At the TASK on r2SCAN geometries level, Ia-3 In2O3 containing 1.9×10²¹ Mo atoms/cm³ in place of 6.25% of the In atoms (periodic array of neutral dopants, site beside 6 O, at the undoped r2SCAN lattice, site symmetry -3, no spin-orbit coupling) (remark: not checked against measurements; another form is close in energy, and other methods may prefer it) shows a total magnetic moment per dopant of 2.99 μ_B, a local magnetic moment of Mo of 2.62 μ_B and a spin moment on the atoms adjacent to Mo of -0.11 μ_B.